Calculated properties

compound & space group & theory & result \\
\hline
RbSr(CO$_3$)F & P$\bar{6}$m2 & r2SCAN, for one domain at 0 K & absolute c-axis piezoelectric strain coefficient d$_{33}$ 0.0 pC/N \\
cubic disodium sulfide & - & a symmetry test for piezoelectricity & absolute c-axis piezoelectric strain coefficient d$_{33}$ 0.0 pC/N; max. k_t² 0.0 %; maximum longitudinal piezoelectric strain coefficient 0.0 pC/N; e$_{33}$,max 0.00 C/m²; highest longitudinal piezoelectric g constant 0 mV m/N; piezoelectric d coefficient for hydrostatic loading 0.0 pC/N \\